DFT results

Crystal	Space group	Theory	Enthalpy of formation [eV/atom]
Al₄Si₄Te₃Se	Pm, #6	rev-vdW-DF2	-0.31